lutetium niobate [F-43m]
functional: SevenNet-0 (machine-learned potential)
modulus of rigidity (Hill average): 9.25 GPa
E_VRH: 26.49 GPa
second-order elastic constant C11: 72.70 GPa
second-order elastic constant C12: 60.49 GPa
second-order elastic constant C44: 12.23 GPa
ν_VRH: 0.432

Au2ZnGeTe4 [I-42m]
functional: MACE-MPA-0 (machine-learned potential)
modulus of rigidity (Hill average): 8.57 GPa
E_VRH: 24.02 GPa
second-order elastic constant C11: 46.93 GPa
second-order elastic constant C12: 38.18 GPa
second-order elastic constant C13: 36.12 GPa
second-order elastic constant C33: 48.80 GPa

CdIn2SnAs4 [I-42m]
functional: rev-vdW-DF2
modulus of rigidity (Hill average): 22.58 GPa
E_VRH: 58.60 GPa
second-order elastic constant C11: 67.95 GPa
second-order elastic constant C12: 38.70 GPa
second-order elastic constant C13: 38.43 GPa
second-order elastic constant C33: 66.99 GPa

Mg6Se5S [P-62m]
functional: PET-OMAD-S (machine-learned potential)
modulus of rigidity (Hill average): 34.53 GPa
E_VRH: 87.75 GPa
max. Γ phonon freq. (computed cell): 367.4 1/cm
formation energy referenced to the P63/mmc phases of MgSe and MgS: 6.020 meV atom⁻¹
ν_VRH: 0.271
speed of sound (longitudinal, polycrystalline): 5.243 km/s

Mn4STe3 [R3m]
functional: PET-OMat-S (machine-learned potential)
remark: not the ground state
modulus of rigidity (Hill average): 9.50 GPa
E_VRH: 25.57 GPa
second-order elastic constant C11: 40.74 GPa
second-order elastic constant C12: 17.91 GPa
second-order elastic constant C13: 19.95 GPa
second-order elastic constant C33: 54.37 GPa

ScGaIn2S6 [Pm]
functional: DFT (PBEsol)
modulus of rigidity (Hill average): 16.41 GPa
E_VRH: 42.43 GPa
ν_VRH: 0.293
speed of sound (longitudinal, polycrystalline): 3.878 km/s
speed of sound (shear waves, polycrystal): 2.098 km/s

GaAl4N5 [I4/m]
functional: PET-OMat-S+D3(BJ) (machine-learned potential)
modulus of rigidity (Hill average): 190.9 GPa
E_VRH: 457.8 GPa
second-order elastic constant C11: 464.6 GPa
second-order elastic constant C12: 122.7 GPa
second-order elastic constant C13: 171.2 GPa
second-order elastic constant C33: 419.7 GPa

MgCdGe2As4 [I-4]
functional: DFT (PBEsol)
modulus of rigidity (Hill average): 26.69 GPa
E_VRH: 69.53 GPa
second-order elastic constant C11: 86.40 GPa
second-order elastic constant C12: 46.34 GPa
second-order elastic constant C13: 47.60 GPa

RaPbSO6 [P312]
functional: PET-MAD-S 1.6 (machine-learned potential)
modulus of rigidity (Hill average): 42.46 GPa
E_VRH: 110.5 GPa
second-order elastic constant C11: 184.0 GPa
second-order elastic constant C12: 99.77 GPa
second-order elastic constant C13: 53.53 GPa
second-order elastic constant C33: 106.1 GPa

SrZnAl2O5 [C2]
functional: SevenNet-0+D3(BJ) (machine-learned potential)
modulus of rigidity (Hill average): 31.62 GPa
E_VRH: 85.68 GPa
ν_VRH: 0.355
speed of sound (longitudinal, polycrystalline): 5.705 km/s
speed of sound (shear waves, polycrystal): 2.706 km/s
Debye temperature derived from elastic moduli: 393.1 K

TaIrCu [Cmcm]
functional: PET-OMAD-S (machine-learned potential)
modulus of rigidity (Hill average): 92.66 GPa
E_VRH: 246.3 GPa
ν_VRH: 0.329
speed of sound (longitudinal, polycrystalline): 4.732 km/s
speed of sound (shear waves, polycrystal): 2.387 km/s
Debye temperature derived from elastic moduli: 324.1 K

Ga5N4Sb [R3m]
functional: PET-MAD-S 1.6 (machine-learned potential)
modulus of rigidity (Hill average): 39.20 GPa
E_VRH: 103.8 GPa
second-order elastic constant C11: 240.7 GPa
second-order elastic constant C12: 94.40 GPa
second-order elastic constant C13: 17.68 GPa
second-order elastic constant C33: 174.0 GPa